Computed values

We ran DFT-r2SCAN on the CuBe2AlO4(01-13) surface (#164) and found that its specific surface energy is 1.7 J/m^2.
When the (101) surface of Na4Cu6Mg2As4S13 (I-42m) is calculated with DFT-r2SCAN (remark: may be polar), the specific surface energy is 0.4 J/m^2.